Formula  System  Theory  Nearest-neighbour distance dNN of Ba (neighbour: O), charge +1 [Å]  Barium displacement from the lattice site in the +1 charge state [Å]  Nearest-neighbour distance dNN of Ba (neighbour: O), charge -1 [Å]  Barium displacement from the lattice site in the -1 charge state [Å]
C-type scandium oxide  barium substituting for scandium, 8a site, CN = 6 (O), d_avg = 2.12 Å  HSE06  2.45  0.45  2.44  0.46